Computed values

Calculations on Be3CaO4 (space group P-62c) with HSE yield a net magnetization of 0.0 μB per atom.
Calculations on CCoFO3 (space group P4/nmm) with r2SCAN+U+rVV10 yield a net magnetization of 0.0 μB per atom.
Calculations on CdMn2O6U (space group Ibca) with r2SCAN+U yield a net magnetization of 0.0 μB per atom.
With r2SCAN+rVV10, we obtain for Hg2O3Zn (space group P2_1) a net magnetization of 0.0 μB per atom.
With r²SCAN, we obtain for Al2Ga3N5 (space group C2) a net magnetization of 0.0 μB per atom.
Calculations on Ga3InSb4 (space group I-42m) with r2SCAN+rVV10 yield a net magnetization of 0.0 μB per atom.
With r²SCAN, we obtain for Ba4CuO4 (space group P4/nmm) a net magnetization of 0.0 μB per atom.
Calculations on CuPd2Rb2S4 (space group C2/m) with r2SCAN+rVV10 yield a net magnetization of 0.0 μB per atom.
Calculations on FeNdSi (space group P4/nmm) with r²SCAN (remark: 4f moments left out) yield a net magnetization of 0.0 μB per atom. In experiments on FeNdSi (P4/nmm), the saturation moment per atom is 0.467 μB (PbFCl type).
Calculations on GaInNi2O5 (space group Cmcm) with r2SCAN+U yield a net magnetization of 0.0 μB per atom.
Calculations on zinc-blende GeC (space group F-43m) with r2SCAN+rVV10 yield a net magnetization of 0.0 μB per atom.
Calculations on Li4MgMnN4 (space group Pmmn) with r2SCANh yield a net magnetization of 0.0 μB per atom.
With r²SCAN, we obtain for Ir6MnW5 (space group Pmm2) a net magnetization of 0.0 μB per atom.
With r2SCAN+U, we obtain for BO3Y (space group R-3c) a net magnetization of 0.0 μB per atom.
With r²SCAN, we obtain for HfMoRu (space group Cmmm) a net magnetization of 0.0 μB per atom.
With r2SCAN+rVV10, we obtain for CCu3LaO5 (space group P3m1) a net magnetization of 0.0 μB per atom.